DFT results

## Si3N4 on the polar faces of GaN, Ga atom (bonded to 3 N at 1.86 to 1.88 Å; 0.0 Å from the defect's centre; 1.1 Å into the GaN from the interface at the Ga face (0001) of GaN) at a Ga dangling bond (backed by three N) (charge +1; 1.1 Å into the GaN from the interface at the Ga face (0001) of GaN) in a stack
PBEsol ΔSCF on HSE06 geometries results
remark: atoms' shifts narrowly missed their lab check; one small model of the interface
Ga 2p core-level shift relative to the mean binding energy inside defect-free GaN: 1.17 eV
initial-state (IS) core-level shift ΔE_IS of Ga 2p, with the mean binding energy inside the defect-free GaN taken as zero: 1.25 eV
screening contribution to the Ga 2p core-level shift, referenced to the average inside the GaN without the defect: -0.08 eV

## beta-gallium(III) oxide (space group C2/m, monoclinic), carbon at an interstitial site, charge +4, atom: Ga with 6 O at 1.84 to 2.36 Å, 2.6 Å from the defect
HSE06 ΔSCF on r²SCAN geometries results
remark: such values missed their lab check, which had only other elements
Ga 2p BE shift referenced to the same crystallographic site in the pristine host: 2.37 eV
Ga 2p core-level binding energy shift relative to the average over Ga sites in the perfect crystal: 2.33 eV

## amorphous InGaZnO4, Ga atom (neighbours O at 1.84, 1.88, 2.01 and 2.02 Å; H at 1.67 Å; nearest metal Zn at 3.11 Å; 1.67 Å from the defect) at an O vacancy holding one H (charge -1; as H on metal; the missing O was bonded to 1 In, 1 Ga and 2 Zn; nearest metals Ga at 1.7 Å, Zn at 2.0 Å, Zn at 2.4 Å, In at 3.1 Å and Ga at 3.2 Å)
r²SCAN ΔSCF results
remark: not checked against measurements; a learned potential made the glass; it may ionize in a larger cell; metals trap two of the electrons, and in HSE06 such forms are almost never as stable as charge +1; without the cell's charged background, about 0.2 eV higher per unit of positive charge
Ga 2p chemical shift in binding energy, referenced to the average of all Ga sites in the defect-free film: -0.49 eV

## gallium(III) nitride, selenium dopant on a nitrogen site, charge +1, atom: Ga with 3 N at 1.91 Å and 1 Se at 2.32 Å, 2.3 Å from the defect
PBEsol ΔSCF on r²SCAN geometries results
remark: such values missed their lab check, which had only other elements
Ga 2p core-level shift relative to the perfect crystal: 0.67 eV

## gallium zinc oxide (amorphous, 2 Ga per 1 Zn), Ga atom (neighbours O at 1.82, 1.90 and 1.91 Å; H at 1.58 Å; nearest metal Ga at 3.23 Å; 1.58 Å from the defect) at an O vacancy holding two H (charge 0; as two H on metals; the missing O was bonded to 3 Ga; nearest metals Ga at 1.9 Å, Ga at 2.0 Å, Ga at 2.4 Å, Ga at 3.3 Å and Ga at 3.4 Å)
LAK ΔSCF on r²SCAN geometries results
remark: not checked against measurements; a learned potential made the glass
Ga 2p chemical shift in binding energy, referenced to the average of all Ga sites in the defect-free film: 0.37 eV

## a-InGaZnO (In:Ga:Zn = 1:3:6), Ga atom (with a share of the trapped electrons; neighbours O at 1.86, 1.89 and 1.90 Å; nearest metal Ga at 2.51 Å; 1.67 Å from the defect) at an O vacancy (charge 0; the missing O was bonded to 1 In, 2 Ga and 1 Zn; nearest metals Ga at 1.7 Å, Ga at 1.7 Å, Zn at 1.8 Å, In at 2.7 Å and Ga at 3.2 Å)
r²SCAN ΔSCF results
remark: not checked against measurements; a learned potential made the glass
Ga 2p chemical shift in binding energy, referenced to the average of all Ga sites in the defect-free film: 0.09 eV

## gallium zinc oxide (amorphous, 5 Ga per 1 Zn), Ga atom (neighbours O at 1.84, 1.86, 1.89, 1.96 and 2.06 Å; nearest metal Ga at 2.84 Å; 2.56 Å from the defect) at an O vacancy (charge +2; the missing O was bonded to 3 Ga; nearest metals Ga at 2.3 Å, Ga at 2.3 Å, Ga at 2.6 Å, Ga at 2.8 Å and Ga at 3.5 Å)
HSE06 ΔSCF on r²SCAN geometries results
remark: not checked against measurements; a learned potential made the glass; without the cell's charged background, about 0.2 eV higher per unit of positive charge
Ga 2p chemical shift in binding energy, referenced to the average of all Ga sites in the defect-free film: -0.20 eV

## indium gallium oxide (amorphous, 3 In per 1 Ga), Ga atom (neighbours O at 1.81, 1.84 and 1.85 Å; H at 1.58 Å; nearest metal In at 3.01 Å; 1.58 Å from the defect) at an O vacancy holding two H (charge +2; as one H on metal and a hydroxyl; the missing O was bonded to 1 In and 2 Ga; nearest metals Ga at 1.7 Å, Ga at 2.2 Å, In at 2.4 Å, In at 3.2 Å and Ga at 3.4 Å)
HSE06 ΔSCF on r²SCAN geometries results
remark: not checked against measurements; a learned potential made the glass; includes a lasting rearrangement of the glass; without the cell's charged background, about 0.2 eV higher per unit of positive charge
Ga 2p chemical shift in binding energy, referenced to the average of all Ga sites in the defect-free film: 0.21 eV

## a-InGaZnO (In:Ga:Zn = 1:3:2), Ga atom (with a share of the trapped electrons; neighbours O at 1.87, 1.90 and 1.91 Å; nearest metal Ga at 2.49 Å; 4.19 Å from the defect) at interstitial H (charge -1; as a hydroxyl; nearest metals Zn at 2.3 Å, Ga at 2.4 Å, Ga at 2.4 Å, In at 2.8 Å and In at 3.2 Å)
LAK ΔSCF on r²SCAN geometries results
remark: not checked against measurements; a learned potential made the glass; metals trap two of the electrons, and in HSE06 such forms are almost never as stable as charge +1; includes a lasting rearrangement of the glass; without the cell's charged background, about 0.2 eV higher per unit of positive charge
Ga 2p chemical shift in binding energy, referenced to the average of all Ga sites in the defect-free film: -0.33 eV

## a-InGaZnO (In:Ga:Zn = 3:2:1), Ga atom (neighbours O at 1.81, 1.88, 1.88 and 1.88 Å; nearest metal Ga at 2.92 Å), no defects, quench #2
HSE06 ΔSCF on r²SCAN geometries results
remark: not checked against measurements; a learned potential made the glass
Ga 2p chemical shift in binding energy, referenced to the average of all Ga sites in the defect-free film: -0.05 eV

## gallium(III) arsenide, vacancy–silicon complex (Vac_As–Si_As), charge +2, atom: Ga with 1 Si at 2.33 Å and 2 As at 2.41 Å, 2.3 Å from the defect
r²SCAN ΔSCF results
remark: such values missed their lab check, which had only other elements; one k-point can split like atoms by about 0.3 eV
Ga 2p core-level shift relative to the perfect crystal: 0.47 eV
Ga 2p initial-state CLS vs. defect-free bulk: 0.59 eV
core-hole screening component of the gallium 2p XPS chemical shift vs. the defect-free crystal: -0.12 eV

## Al2O3 on As-terminated In0.5Ga0.5As(001), Ga atom (bonded to 4 As at 2.48 to 2.50 Å; 8.4 Å into the In0.5Ga0.5As from the interface) in a stack
PBEsol ΔSCF on HSE06 geometries results
remark: atoms' shifts narrowly missed their lab check; one small model of the interface; the alloy is an ordered stand-in
ΔBE(Ga 2p) vs. the In0.5Ga0.5As interior mean: 0.01 eV
initial-state contribution to the Ga 2p core-level shift relative to the mean line inside the In0.5Ga0.5As: 0.01 eV
final-state (relaxation) component of the Ga 2p chemical shift referenced to the mean peak position inside the In0.5Ga0.5As: 0.00 eV

## a-InGaZnO (In:Ga:Zn = 3:1:2), Ga atom (neighbours O at 1.83, 1.86, 1.90 and 1.91 Å; nearest metal In at 3.23 Å), no defects, quench #5
r²SCAN ΔSCF results
remark: not checked against measurements; a learned potential made the glass
Ga 2p chemical shift in binding energy, referenced to the average of all Ga sites in the defect-free film: -0.07 eV

## zinc-blende GaP (space group F-43m), interstitial P, charge +1, atom: Ga with 3 P at 2.22 to 2.26 Å, 2.2 Å from the defect
r²SCAN ΔSCF results
remark: such values missed their lab check, which had only other elements
Ga 2p core-level shift relative to the perfect crystal: 0.62 eV
Ga 2p initial-state CLS vs. defect-free bulk: 0.74 eV
core-hole screening component of the gallium 2p XPS chemical shift vs. the defect-free crystal: -0.12 eV

## a-InGaZnO (In:Ga:Zn = 2:1:1), Ga atom (with a share of the trapped electrons; neighbours O at 1.87, 1.90 and 1.98 Å; nearest metal In at 2.75 Å; 1.54 Å from the defect) at an O vacancy (charge 0; the missing O was bonded to 1 In, 1 Ga and 1 Zn; nearest metals Ga at 1.5 Å, In at 1.7 Å, Zn at 2.0 Å, Ga at 3.1 Å and Zn at 3.5 Å)
LAK ΔSCF on r²SCAN geometries results
remark: not checked against measurements; a learned potential made the glass
Ga 2p chemical shift in binding energy, referenced to the average of all Ga sites in the defect-free film: 0.04 eV

## gallium zinc oxide (amorphous, 1 Ga per 1 Zn), Ga atom (neighbours O at 1.88, 1.91, 1.93, 2.01 and 2.02 Å; nearest metal Ga at 3.13 Å), no defects, quench #2
LAK ΔSCF on r²SCAN geometries results
remark: not checked against measurements; a learned potential made the glass
Ga 2p chemical shift in binding energy, referenced to the average of all Ga sites in the defect-free film: -0.12 eV